DFT results

Calculations on Ti3RuCN3 (P4mm) (on the lattice of Ti3NbCN3) with r2SCAN yield a D(E) averaged from about 0.2 eV below to about 0.2 eV above EF of 0.358 states/eV per atom.